* Ba2GaSn [Amm2]: SevenNet-l3i5 (machine-learned potential) bulk modulus B 21 GPa
* trigonal SnPd3Mg2 [P-3m1, trigonal]: PET-OMAD-S (machine-learned potential) arithmetic mean of the Voigt and Reuss shear moduli 36.00 GPa, VRH Young's modulus 97.44 GPa, C11 179.4 GPa, C12 80.54 GPa, C13 68.74 GPa, C33 202.8 GPa
* Sc2Zr2Au [I4/mmm]: PBEsol atomic volume 21.0 Å³ per atom
* VPd [Pmma]: MEAM (force field) atomic volume 14.4 Å³ per atom
* Pt5In [P-62m]: PBEsol formation energy from the elements -0.19 eV atom⁻¹
* monoclinic Ga2InBSb3P [Cm, monoclinic]: r2SCAN formation energy from the elements 0.01 eV atom⁻¹
* rhombohedral Ni4CaS6O2 [R-3m, rhombohedral]: HSE06 D(E) averaged from about 0.4 eV below to about 0.4 eV above EF 0.212 states/eV per atom, spin polarization P close to the Fermi level 98.00 %, largest on-site spin moment 1.044 μ_B
* trigonal ordered Rb3TeSe0.5S0.5 [P3, trigonal]: HSE06 calculated energy gap 2.48 eV
* orthorhombic zinc metavanadate (ZnV2O6) [Amm2, orthorhombic], (001) biaxial strain, ε = -1%: WC strain energy 1.397 meV/atom, mean in-plane normal stress in the tension-positive convention -1.540 GPa
* monoclinic Mg3Te2S [Cc, monoclinic], under 1 GPa pressure: r2SCAN static relative permittivity 7.1
* ScZn3InO6 [R3m]: SCAN+rVV10 electron effective mass 0.25 m_e
* hexagonal SnInSb [P6_3mc, hexagonal]: HSE06 formation energy from the elements 0.01 eV atom⁻¹